| Compound | System | Method | Remark | Result |
|---|---|---|---|---|
| a-SiO₂ with an OH site density of 4.1 sites/nm² | reaction O-H* + Y(MeCp)3 → O-Y(MeCp)2* + MeCpH (Y(MeCp)3 = tris(methylcyclopentadienyl)yttrium) at a full inhibitor layer of (dimethylamino)trimethylsilane (bound by SiMe3(NMe2) + H* → SiC3H9* + C2H7N; 2.8 per nm²), cell footprint 1.45 nm², gas pressure set to 10 Pa | transition-state theory on rev-vdW-DF2//r2SCAN+rVV10 | not checked against measurements; a product has no bond to the surface, and might desorb; a spectator ligand has slipped on or left its metal; one patch of a glass that a learned potential made; other bonds change too; the slab has a lower form; with estimated vibrations | common logarithm of the net per-site reaction rate in s⁻¹ at 150 °C, competition from other reactions ignored -34.3; common logarithm of the net per-site reaction rate in s⁻¹ at 250 °C, competition from other reactions ignored -28.3; common logarithm of the net per-site reaction rate in s⁻¹ at 350 °C, competition from other reactions ignored -24.2 |
| W (110), bare | pentakis(dimethylamido)tantalum adsorbed on a full inhibitor layer of butanethiol (bound by BuSH → C4H9S* + ½ H2; 6.1 per nm²), less one molecule per cell,, cell footprint 1.48 nm², gas pressure set to 10 Pa | transition-state theory on rev-vdW-DF2//r2SCAN+rVV10 | not checked against measurements; the reference layer relaxed to a lower form; with estimated vibrations | log10 of the fractional coverage of physisorbed or chemisorbed intact molecules in equilibrium with the gas at 250 °C, not counting reactions -11.0 |
| Ru (0001), bare | reaction Rh(acac)3 → C15H20O6Rh* + H* (by C-H scission; Rh(acac)3 = tris(acetylacetonato)rhodium), cell footprint 1.57 nm², gas pressure set to 10 Pa | transition-state theory on r2SCAN+rVV10 | this method missed its lab check on sticking probabilities; crowded by its periodic images; the adsorbed molecule has a nearly broken bond; with estimated vibrations | Arrhenius activation energy of the reaction from the adsorbed state at 250 °C 1.02 eV; log10 A (s⁻¹), reaction from the adsorbed state, 250 °C 12.9; log10 of the rate constant from the adsorbed state in s⁻¹ at 250 °C 3.1 |
| Cu (110), bare | HfCl4 adsorbed on a full inhibitor layer of (dimethylamino)trimethylsilane (bound by SiMe3(NMe2) → SiC5H14N* + ½ H2; 1.9 per nm²), 1.08 nm² periodic slab model | optB88-vdW//r2SCAN+rVV10 | not checked against measurements | energy change on adsorption of the intact molecule (negative if bound) -0.98 eV |
| amorphous MoO₃ slab with a surface OH density of 4.1 per nm², modeling the native oxide on molybdenum | reaction O-[C4H12NSi]* + Ru(EtCp)2 → O-Ru(EtCp)* + [C4H12NSi]EtCp (Ru(EtCp)2 = bis(ethylcyclopentadienyl)ruthenium) at a full inhibitor layer of bis(dimethylamino)dimethylsilane (bound by SiMe2(NMe2)2 + H* → SiC4H12N* + C2H7N; 2.0 per nm²), less one molecule per cell,, cell footprint 1.46 nm², gas pressure set to 10 Pa | transition-state theory on r2SCAN+rVV10 | not checked against measurements; from a constrained structure, not a true saddle; its electronic state is in doubt; one patch of a glass that a learned potential made; the adsorbed precursor is ionized, so this holds only at about one per cell; with estimated vibrations | common logarithm of the net per-site reaction rate in s⁻¹ at 150 °C, competition from other reactions ignored -31.0; common logarithm of the net per-site reaction rate in s⁻¹ at 250 °C, competition from other reactions ignored -25.2; common logarithm of the net per-site reaction rate in s⁻¹ at 350 °C, competition from other reactions ignored -21.3 |
| bare TiN(100) | reaction Mo(CO)6 → Mo(CO)5* + CO* at a full inhibitor layer of 1,3-dimethylimidazol-2-ylidene (bound by IMe → C5H7N2* + ½ H2; 3.4 per nm²), 1.78 nm² cell, gas at 10 Pa | transition-state theory on optB88-vdW//r2SCAN+rVV10 | not checked against measurements; a product has no bond to the surface, and might desorb; an unconfirmed saddle; its electronic state is in doubt; with estimated vibrations | log kb (base 10, backward reaction, s⁻¹) at 250 °C 9.1 |
| Mo(110), with half a layer of O in threefold hollows (2×1) | reaction HfCl4 → HfCl3* + Cl* at a full inhibitor layer of aniline (bound by aniline → C6H6N* + ½ H2; 3.9 per nm²), less one molecule per cell,, 1.82 nm² cell, gas at 10 Pa | transition-state theory on rev-vdW-DF2//r2SCAN+rVV10 | not checked against measurements; from a constrained structure, not a true saddle; the product can fall back, so it assumes a further step that takes 1 s; the top may be a constrained point on the way into the layer; with estimated vibrations | common logarithm of the net per-site reaction rate in s⁻¹ at 150 °C, competition from other reactions ignored -4.1; common logarithm of the net per-site reaction rate in s⁻¹ at 250 °C, competition from other reactions ignored -5.9; common logarithm of the net per-site reaction rate in s⁻¹ at 350 °C, competition from other reactions ignored -7.1 |
| a-TiO₂ with an OH site density of 4.1 sites/nm² | TiCl4 adsorbed on a full inhibitor layer of (dimethylamino)trimethylsilane (bound by SiMe3(NMe2) + H* → SiC3H9* + C2H7N; 3.4 per nm²), less one molecule per cell,, 1.46 nm² periodic slab model | optB88-vdW//r2SCAN+rVV10 | not checked against measurements; includes a rearrangement of the surface; it binds more strongly between the inhibitors; one patch of a glass that a learned potential made | energy change on adsorption of the intact molecule (negative if bound) -0.93 eV |
| a-HfO₂ with an OH site density of 6.7 sites/nm² | tetrakis(dimethylamido)hafnium adsorbed on a full inhibitor layer of benzoic acid (bound by PhCOOH + OH* → C7H5O2* + H2O; 5.0 per nm²), 1.19 nm² periodic slab model | r2SCAN+rVV10 | one patch of a glass that a learned potential made | nearest molecule-to-inhibitor H-H distance 2.09 Å; vertical position of the precursor's Hf atom relative to the topmost non-hydrogen atom of the unperturbed layer, positive above 1.1 Å; q_Bader of the adsorbed molecule 0.01 e |
| clean distorted cubic-phase TaN(100) | reaction MoCl5 → MoCl4* + Cl* at a full inhibitor layer of butylphosphonic acid (bound by BuPO3H2 → PC4H10O3* + ½ H2; 5.2 per nm²), cell footprint 1.54 nm², gas pressure set to 10 Pa | transition-state theory on r2SCAN+rVV10 | not checked against measurements; a structure isn't fully relaxed; each molecule is taken to wait as the bound ion; from a constrained structure, not a true saddle; its electronic state is in doubt; the adsorbed precursor is ionized, so this holds only at about one per cell; the ideal slab's distortion is peculiar to this cell; with estimated vibrations | log10 A (s⁻¹), reaction from the adsorbed state, 400 °C 10.4; log10 of the rate constant from the adsorbed state in s⁻¹ at 400 °C -30.1 |
| β-Si3N4(0001) with 6.0 OH and 6.0 NH per nm², carrying the product of O-H* + Ru(EtCp)(NC4H4) → O-Ru(EtCp)* + pyrrole | reaction Ru(EtCp)* + H2 → RuH(EtCp)* + H* (with that H on an atom that held the fragment), 1.50 nm² periodic slab model | r2SCAN+rVV10 | the slab has a lower form | bond distance of the new H-O bond in the final state 1.01 Å; bond distance of the new Ru-H bond in the final state 1.69 Å |
| amorphous Al2O3 with 7.2 F per nm² | reaction RuCp2 → Ru(C5H5)* + C5H5* (RuCp2 = bis(cyclopentadienyl)ruthenium), 1.11 nm² cell | r2SCAN+rVV10 | this method missed its lab check on barriers; a lower path may exist; a structure isn't fully relaxed; one patch of a glass that a learned potential made; the slab has a lower form | transition-state energy relative to the adsorbed state 3.20 eV; transition-state energy referenced to the reactants at infinite separation 2.17 eV |
| model Ru native oxide: disordered RuO₂ overlayer on Ru(0001), 3.8 OH per nm² | reaction Mo(NtBu)2(NMe2)2 → C12H29MoN4* + H* (by C-H scission; Mo(NtBu)2(NMe2)2 = bis(tert-butylimido)bis(dimethylamido)molybdenum), 1.57 nm² periodic slab model | rev-vdW-DF2//r2SCAN+rVV10 | r2SCAN+rVV10 missed its lab check on barriers; its electronic state is in doubt; one patch of a glass that a learned potential made | transition-state energy referenced to the reactants at infinite separation -1.64 eV |
| amorphous Ta₂O₅ surface with an OH density of 4.7 nm⁻² and chemisorbed O-Ru(EtCp)* formed when Ru(EtCp)(NC4H4) reacts at O-H* and releases pyrrole | reaction Ru(EtCp)* + H2 → RuH(EtCp)* + H* (with that H on an atom that held the fragment), cell footprint 1.27 nm², gas pressure set to 10 Pa | transition-state theory on optB88-vdW//r2SCAN+rVV10 | not checked against measurements; one patch of a glass that a learned potential made; the slab has a lower form; with estimated vibrations | log10 of the rate constant from the adsorbed state in s⁻¹ at 250 °C 0.5 |
| clean (001) surface of C54-type TiSi₂ | H2O adsorbed on a full inhibitor layer of acetylacetone (enol) (bound by Hacac → C5H7O2* + H*; 2.6 per nm²), 1.57 nm² periodic slab model | r2SCAN+rVV10 | includes a rearrangement of the surface; the slab has a lower form | adsorption-induced change in cell dipole moment, positive with the positive end outward -0.01 e Å; ΔΦ 0.01 eV; zero-point vibrational energy correction to E_ads 0.08 eV; harmonic-limit adsorption entropy at 250 °C, 1 bar -161 J/(mol K) |
| silicon (100)-(2×1) surface in which every dimer carries one OH group and one hydrogen atom (OH always on the same side of the row) | reaction O-H* + MoCl5 → O-MoCl4* + HCl, cell footprint 1.18 nm², gas pressure set to 10 Pa | transition-state theory on r2SCAN+rVV10 | this method missed its lab check on sticking probabilities; a lower, reacted state exists; includes a surface proton's move; other bonds change too | Arrhenius activation energy of the reaction from the adsorbed state at 250 °C 0.79 eV; log10 A (s⁻¹), reaction from the adsorbed state, 250 °C 14.7; log10 of the rate constant from the adsorbed state in s⁻¹ at 250 °C 7.1 |
| OH-covered Cu₂O(100) (5.6 bridging OH per nm²), a model for native Cu oxide | reaction Ru(EtCp)2 → C14H17Ru* + H* (by C-H scission, and then H2O leaves to the gas; Ru(EtCp)2 = bis(ethylcyclopentadienyl)ruthenium) at a full inhibitor layer of 3-hexyne (bound by hexyne + H* → C6H11*; 2.8 per nm²), less one molecule per cell,, cell footprint 1.43 nm², gas pressure set to 10 Pa | transition-state theory on r2SCAN+rVV10 | not checked against measurements; with estimated vibrations | common logarithm of the net per-site reaction rate in s⁻¹ at 150 °C, competition from other reactions ignored -6.9; common logarithm of the net per-site reaction rate in s⁻¹ at 250 °C, competition from other reactions ignored -5.8; common logarithm of the net per-site reaction rate in s⁻¹ at 350 °C, competition from other reactions ignored -5.0 |
| clean NiSi(010) (Pnma setting, b the shortest axis) | reaction [C4H9S]* + Hf(NMe2)4 → NMe2* + [C4H9S]Hf(NMe2)3 (Hf(NMe2)4 = tetrakis(dimethylamido)hafnium) at a full inhibitor layer of butanethiol (bound by BuSH → C4H9S* + H*; 4.4 per nm²), less one molecule per cell,, 1.13 nm² periodic slab model | rev-vdW-DF2//r2SCAN+rVV10 | not checked against measurements; from a constrained structure, not a true saddle; the reference layer relaxed to a lower form; the slab has a lower form | transition-state energy referenced to the reactants at infinite separation 1.69 eV |